Simulation summary

[DFT (r2SCAN)] interstitial Ag near the a-Al₂O₃/a-InGaZn₄O₇ interface, 0.1 Å into the amorphous InGaZn4O7 from interface 1, bonded to 4 O at charge +3, bonded to 4 O + 1 Zn at charge +1 (remark: one site in one model; the glass itself may hold the carrier; includes a wider rearrangement of the stack; the defect moves or rebonds away from this site; not converged with the cell's size; its depth differs with its charge): E(+2/+1) − EV, with EV of amorphous InGaZn₄O₇ = 0.20 eV
[PBEsol ΔSCF on r²SCAN geometries] monoclinic ZrO2 (P21/c), C on O's site next to Ga on Zr's site, charge +1, on the O site with 3 Zr at 2.05 to 2.16 Å, atom: Zr with 6 O at 2.05 to 2.28 Å and 1 C at 2.40 Å, 2.1 Å from the defect (remark: such values missed their lab check, which had only other elements): Zr 3d binding energy shift with respect to the pristine bulk = -0.37 eV
[RPBE//rev-vdW-DF2] the reaction Rh(acac)(cod)* → Rh(cyclo[CH2CH2CHCHCH2CHCHCH])(acac)* + H* on Rh(111) precovered with 5.7 CO per nm², 1.57 nm² cell, acac: acetylacetonate, cod: 1,5-cyclooctadiene (remark: the reactant is unbound in this method, so this means little): ETS − EIS, with the adsorbed reactant as initial state = 1.11 eV
[transition-state theory on HSE06-D3(BJ)//r²SCAN+rVV10] otherwise adsorbate-free GaN(101̄0) surface, reaction H* + H* → H2(g) (recombinative desorption) at two top atoms that face each other across a trough (Ga-H and N-H), 1.32 nm² cell (remark: r2SCAN+rVV10 missed its lab check on barriers): log k (base 10, s⁻¹), 700 °C = 5.9, log k (base 10, s⁻¹), 900 °C = 7.1, log k (base 10, s⁻¹), 1100 °C = 8.0
[harmonic transition-state theory on rev-vdW-DF2] SiH₂I₂* ⟶ SiH₂I* + I* on a 6.1 nm⁻² I-precovered, Si-terminated NiSi₂(111) surface, 1.15 nm² cell (remark: this method missed its lab check on clean surfaces' barriers): decadic logarithm of the forward rate coefficient in s⁻¹ at 200 °C = 4.7, decadic logarithm of the forward rate coefficient in s⁻¹ at 300 °C = 6.0, decadic logarithm of the forward rate coefficient in s⁻¹ at 400 °C = 6.9, 300 °C reverse rate constant per site at unit coverages, log10(k/s⁻¹) = 7.0, log10(reaction probability per collision from the gas) at 300 °C, site blocking by the layer ignored = -6.7
[RPBE] ZnO (P6₃mc, hexagonal), wurtzite structure, in biaxial tension in (11-20), equal strains in the plane, free along its normal: average in-plane true stress at 0.8% biaxial strain = 1.41 GPa, average in-plane true stress at 2% biaxial strain = 3.58 GPa, average in-plane true stress at 4% biaxial strain = 7.20 GPa, average in-plane true stress at 6% biaxial strain = 10.7 GPa, average in-plane true stress at 8% biaxial strain = 13.8 GPa, average in-plane true stress at 10% biaxial strain = 16.2 GPa
[rev-vdW-DF2] clean Si(100)-p(2×2) with buckled dimers, band of the Hf-N stretch of N bonded to two C and Hf (mixed with the rock of CH3 bonded to C; 2 modes per cell) at the reacting site after the step Hf(NEtMe)4 → Hf(NEtMe)3* + NEtMe*, 1.2 nm² cell (remark: not checked against measurements; the product may have lower forms): IR band intensity per simulation cell (electric field along the surface normal) = 5.0 km/mol
[HSE06 on r²SCAN geometries] AlAs (F4̄3m, cubic), manganese on the aluminum sublattice at the As-core 90° Shockley partial dislocation, Burgers vector 1/6⟨112⟩, line along ⟨110⟩, glide plane (111), core structure: glide set, with the double-period reconstruction, one defect per 16.1 Å of line (remark: not checked against measurements): thermodynamically stable defect charge state at the core, midgap Fermi level = -1 e, thermodynamically stable defect charge state in bulk, midgap Fermi level = -1 e, ε(+1/0) − E_VBM in the bulk = 0.03 eV, ε(0/-1) − E_VBM in the bulk = 0.34 eV